## SiO2/GaN (polar faces), added O atom (bonded to 1 H at 0.97 Å and 2 Ga at 1.99 to 2.01 Å; 0.6 Å into the amorphous SiO2 from the interface at the Ga face (0001) of GaN) at a Ga dangling bond (backed by three N) with added OH (charge 0; 0.4 Å into the amorphous SiO2 from the interface at the Ga face (0001) of GaN) in a stack
HSE06 ΔSCF results
remark: atoms' shifts narrowly missed their lab check; one small model of the interface
core-level O 1s binding-energy shift (relative to the mean line inside the amorphous SiO2 without the defect): -0.15 eV

## Ga-Zn-O in the amorphous phase (Ga:Zn at. ratio 1:1), O atom (bonded to 3 Ga at 1.86 to 1.92 Å), undefected host, quenched structure no. 6
r2SCAN with semicore states results
remark: such values missed their lab check; a learned potential made the glass
quadrupole coupling C_Q of ¹⁷O: 5.57 MHz

## La,V-codoped polar orthorhombic Hf0.5Zr0.5O2 (Pca2₁) with 9.38% La and 9.38% V on the cation sites, 0 GPa, Hf13Zr13La3V3O64 quasirandom supercell, single configuration
r2SCAN+rVV10 results
remark: the polar phase is strongly distorted
density: 7.581 g/cm³
effective polar phonon frequency: 255 cm-1

## bare Ni(111) slab, O atom (in C6H5CoO; bonded to C, and to Ni of the surface) of the adsorbed product of the step CoCp(CO)2 → Co(C5H5)(CO)* + CO*, 1.20 nm⁻² coverage
RPBE ΔSCF on r2SCAN+rVV10 geometries results
remark: its lab check passed, but had no case like this; the product may have lower forms
core-level O 1s binding energy (from the Fermi level, calibrated to one measured line): 530.84 eV

## MoP (P-6m2), Ga migration by the vacancy mechanism, on Mo's site, paired with a vacancy of Mo, rich limits set by the pure elements or spontaneous vacancies, ignoring other compounds
optB86b-vdW on r2SCAN geometries results
remark: the same calculation in r2SCAN missed its lab check; a structure wasn't relaxed in its final electronic state; diffusion in real samples may be far faster
activation energy of diffusion with equilibrium vacancies (Mo-rich): 5.46 eV
activation energy of diffusion with equilibrium vacancies (P-rich): 4.08 eV

## amorphous In-Ga-Zn oxide (In:Ga:Zn = 5:1:3), O atom (bonded to 2 In and 2 Zn; 3.58 Å from the defect) at interstitial H (charge -1; as a hydroxyl; nearest metals In at 2.5 Å, In at 2.5 Å, Zn at 2.5 Å, In at 2.6 Å and In at 2.7 Å)
LAK on r2SCAN geometries results
remark: such values missed their lab check; a learned potential made the glass; it may ionize in a larger cell; metals trap two of the electrons, and in HSE06 such forms are almost never as stable as charge +1; includes a lasting rearrangement of the glass
quadrupole coupling C_Q of ¹⁷O: 2.75 MHz

## freestanding (001)-oriented Hf0.5Zr0.5O2 thin film 6 cation layers thick, cut from the ferroelectric orthorhombic Pca2_1 phase, polar axis c, Hf and Zr in alternate planes, 1×2 cell, with 2 × (OH⁻ added on the positive face and H⁺ added on the negative face), doped with 1 N for O and 1 F for O per 53 Å² cell, dopants in the outermost cation layer at the polarization's positive face
r2SCAN on r2SCAN+rVV10 geometries results
remark: not checked against measurements; includes a lasting rearrangement of the host; sensitive to the arrangement of H
change on doping in the vacuum-level step (polarization's positive face minus polarization's negative face): -0.52 eV

## HfO2(001) (monoclinic, hydroxylated, 7.6 bridging OH/nm²), band of the O-H stretch of hydrogen-bonded OH bonded to two Hf (the lower in wavenumber of 2 such; one mode per cell) at the reacting site after the step O-H* + (O)2HfCl2* → (O)3HfCl* + HCl (earlier: HfCl4 binds at O-H and loses Cl as HCl, then the grafted group loses Cl as HCl to another O-H; one surface proton had also moved), cell area 1.1 nm²
r2SCAN+rVV10 results
remark: such values missed their lab check in r2SCAN+rVV10; the product may have lower forms
harmonic wavenumber: 2902 cm-1
harmonic wavenumber with D in place of H: 2118 cm-1